Calculated properties

According to WC, cubic Ti3Cu [Pm-3n, cubic] has a bulk modulus B0 of 133 GPa. At the SevenNet-l3i5 (machine-learned potential) level, rhombohedral CaSc2SnO6 [R-3, rhombohedral] shows a bulk modulus B0 of 121 GPa. According to r2SCAN, TiN has a bulk modulus B0 of 300 GPa. Experimentally, it has a bulk modulus of 318 GPa (rock-salt). At the PBEsol level, trigonal InAlN2 [P3m1, trigonal] shows a bulk modulus B0 of 162 GPa. At the SevenNet-l3i5 (machine-learned potential) level, monoclinic MoMn3O8 [P2/m, monoclinic] shows a bulk modulus B0 of 149 GPa. According to PET-OMAD-S (machine-learned potential), monoclinic InSc5N6 [Cm, monoclinic] has a bulk modulus B0 of 159 GPa. At the PET-OMAD-S (machine-learned potential) level, trigonal InGaSb2 [P3m1, trigonal] shows a bulk modulus B0 of 44 GPa. At the PET-MAD-S 1.6 (machine-learned potential) level, orthorhombic In5P2As2Sb [Imm2, orthorhombic] shows a bulk modulus B0 of 56 GPa.